Calculated properties

compound	symmetry	case	functional	remark	result
Ti2PdZn	I4/mmm, #139	(100) face, t_film = 3.8 Å	mBEEF	doubtful: the average over energy may be far from the value at the Fermi level itself, and can even change the other way	electronic density of states near the Fermi level (within about 0.2 eV) 1.113 states/eV per atom
Mg3ScZn8	P3m1, #156	neutral antisite scandium on the magnesium sublattice (ScMg) (next to 1 Mg, 3 Sc and 12 Zn), pure-element reservoirs, 36-atom supercell	DFT-r2SCAN	-	formation energy -0.90 eV